Computed values

r2SCAN predicts that Y25Sb5Se18Cl2 (No. 1) (middle pair) has a minimum Cl–Cl separation of 5.765 angstrom.
r2SCAN gives Hf2Ca2Ge2O9Cl (No. 1) (middle pair) a minimum Cl–Cl separation of 3.735 angstrom.
PBEsol gives Ti6O11Cl (No. 8) (close pair) a minimum Cl–Cl separation of 2.970 angstrom.
r2SCAN predicts that Pd8Te7Cl (Cm) (close pair) has a minimum Cl–Cl separation of 3.539 angstrom.
PBEsol predicts that Si15Cl (No. 8) (far pair) has a minimum Cl–Cl separation of 2.953 angstrom.